Computed values

[DFT-PBEsol] hexagonal N8Si3Ti3 (P-6), Ti-site Sb, 1/6 substitution (remark: doubtful): net spin moment of the cell = 0.077 μB, largest spin moment on one atom = 0.017 μB
[DFT-PBE] trigonal As2Mg2Sr (P-3m1), Mg-site In, -3% biaxial strain in the (0001) plane (indexed on the ordered cell), 25% In doping (remark: doubtful: the moment doesn't fit the electron count, so bands are partly filled on this k-mesh): net spin moment of the cell = 0.552 μB, largest spin moment on one atom = 0.095 μB
[DFT-PBE] LiAgTa2O6 (R3), neutral Ta vacancy (site 2 of 2), 40-atom cell: net spin moment of the cell = 1 μB, largest spin moment on one atom = 0.301 μB
[optB88-vdW] Fe2P (P-62m), neutral P vacancy (site 1 of 2), 27-atom cell: net spin moment of the cell = 28.18 μB, largest spin moment on one atom = 2.321 μB